At the r2SCAN meta-GGA level, Ca2RhGa2 (C2/m) shows a spectral width of the indefinite-permittivity range of 0.00 eV and an interband ε_2 averaged over 800–2500 nm of 34.

According to r2SCAN+rVV10, orthorhombic AuGe3Te4 (Amm2, orthorhombic) has a spectral width of the indefinite-permittivity range of 0.00 eV and an interband ε_2 averaged over 800–2500 nm of 72.

According to r2SCAN meta-GGA, orthorhombic LaRh6Y5 (Immm, orthorhombic) has a spectral width of the indefinite-permittivity range of 0.00 eV and an interband ε_2 averaged over 800–2500 nm of 34.

At the r2SCAN meta-GGA level, tetragonal O6RuSr2Ti (P4/mmm, tetragonal) shows a spectral width of the indefinite-permittivity range of 0.86 eV and an interband ε_2 averaged over 800–2500 nm of 0.11.

At the r2SCAN meta-GGA level, LaCu2Zn10 (Fmmm) shows a spectral width of the indefinite-permittivity range of 0.00 eV and an interband ε_2 averaged over 800–2500 nm of 52.

At the r2SCAN meta-GGA level, tetragonal Al5IrSr (P4/mmm, tetragonal) shows a spectral width of the indefinite-permittivity range of 0.00 eV and an interband ε_2 averaged over 800–2500 nm of 27.

According to r2SCAN meta-GGA, tetragonal Pd7SbTe2 (I4/mmm, tetragonal) has a spectral width of the indefinite-permittivity range of 0.00 eV and an interband ε_2 averaged over 800–2500 nm of 35.

According to r2SCAN meta-GGA, hexagonal RuV3Zr2 (P63/mmc, hexagonal) has a spectral width of the indefinite-permittivity range of 0.00 eV and an interband ε_2 averaged over 800–2500 nm of 58.

At the r2SCAN meta-GGA level, Ca6Al2Sb (Immm) shows a spectral width of the indefinite-permittivity range of 0.00 eV and an interband ε_2 averaged over 800–2500 nm of 25.

At the r2SCAN meta-GGA level, Au3P (Pmmn) shows a spectral width of the indefinite-permittivity range of 0.00 eV and an interband ε_2 averaged over 800–2500 nm of 35.

According to r2SCAN meta-GGA, orthorhombic CuLa4Ni3 (Pmm2, orthorhombic) has a spectral width of the indefinite-permittivity range of 0.00 eV and an interband ε_2 averaged over 800–2500 nm of 33.

According to r2SCAN meta-GGA, orthorhombic Ca3Pd (Pnma, orthorhombic) has a spectral width of the indefinite-permittivity range of 0.00 eV and an interband ε_2 averaged over 800–2500 nm of 33.

According to r2SCAN meta-GGA, tetragonal AlCaMgZn2 (I-4m2, tetragonal) has a spectral width of the indefinite-permittivity range of 0.00 eV and an interband ε_2 averaged over 800–2500 nm of 20.

At the r2SCAN meta-GGA level, orthorhombic AuBa2Zn (Amm2, orthorhombic) shows a spectral width of the indefinite-permittivity range of 0.00 eV and an interband ε_2 averaged over 800–2500 nm of 35.

At the r2SCAN meta-GGA level, rhombohedral AlNi8Y3 (R3m, rhombohedral) shows a spectral width of the indefinite-permittivity range of 0.00 eV and an interband ε_2 averaged over 800–2500 nm of 47.

At the r2SCAN meta-GGA level, orthorhombic Ga4RhSc (Cmcm, orthorhombic) shows a spectral width of the indefinite-permittivity range of 0.00 eV and an interband ε_2 averaged over 800–2500 nm of 40.